formula & space group & method & remark & energy relative to the Cmcm structure [meV/atom] \\
\hline
ZrSi$_{2}$ & Cmmm, orthorhombic & HSE12s & doubtful: it includes the strain energy of another functional's geometry & 107.8 \\
NbSi & P213 & r²SCAN+rVV10 & doubtful: it includes the strain energy of another functional's geometry & 133.8 \\